DFT results

Within HSE06, cadmium cyanamide (space group R-3m) is found to have a theoretical smallest direct gap of 3.699 eV.

The (100) surface of PbTi2O5 (space group Pmmn) (3.7 Å film) was studied in HSE06, where its theoretical smallest direct gap equals 5.146 eV.

Within HSE06, the (100) surface of BeHg2Te3 (space group Cmc21) (19.6 Å film) is found to have a theoretical smallest direct gap of 1.598 eV.

Within HSE06+D3(BJ), a two-dimensional crystal of Hf1 S1 Se1 (space group C2/m) (2 layers) is found to have a theoretical smallest direct gap of 1.533 eV and a hole mass (harmonic mean over directions) of 0.210 m_e.

The (010) surface of Cs2Cd2SPo2 (space group C2/m) (11.8 Å film) was studied in HISS, where its theoretical smallest direct gap equals 2.336 eV.

Within rVV10, a two-dimensional crystal of Bi2 Sb4 Se1 Te8 (space group Cm) (2 layers) is found to have a theoretical smallest direct gap of 0.439 eV.

The (11-20) surface plane of As1 Bi1 K6 (space group P-6m2) (11.9 Å film) was studied in r2SCAN, where its theoretical smallest direct gap equals 0.361 eV.

Within HISS, the (11-20) surface plane of calcium nitride hydride (space group R-3m) (3.5 Å film) is found to have a theoretical smallest direct gap of 2.349 eV.

Within HSE06, the (11-20) surface plane of Cd2 Hg3 S2 Te3 (space group R3m) (8.8 Å film) is found to have a theoretical smallest direct gap of 1.652 eV.

The (110) surface of Al2SiSe (space group I-42d) (4.0 Å film) was studied in HSE03, where its theoretical smallest direct gap equals 1.899 eV.

Within HSE06, Cd3 S2 Te1 (space group Imm2) is found to have a theoretical smallest direct gap of 1.386 eV.

Cr1 Cu2 Se4 (space group P-42m) was studied in HSE12, where its theoretical smallest direct gap equals 1.223 eV.